TiSbS₃ (Pnma); r²SCAN+rVV10; elastic modulus c44 25.3 GPa; elastic modulus c55 23.6 GPa; elastic modulus c66 42.6 GPa
Cr₄WTi (F4̄3m); r²SCAN; elastic modulus c11 343 GPa; elastic modulus c12 213 GPa; elastic modulus c44 96.4 GPa